First-principles data

* Hf$_{2}$KN$_{3}$ (space group P-3m1): vdW-DF-cx formation energy -1.61 eV per atom
* CaTi2O4-type magnesium aluminium oxide, +0.75% uniaxial strain along [100]: OFR2 energy relative to the unstrained cell 0.624 meV/atom, uniaxial stress, positive in tension 3.456 GPa
* GaInNiZr$_{6}$ (space group P-6): OFR2 density of states within about 0.4 eV of the Fermi level 1.109 states/eV per atom, energy of mixing from Zr6NiIn2 and Zr6NiGa2 in the P-62m structure -1.034 meV/atom
* orthorhombic iron ditelluride, at 1.5 GPa: PBEsol+DMFT largest lasting moment of a d shell in the paramagnet 0.069 μB, largest instantaneous moment of a d shell 1.559 μB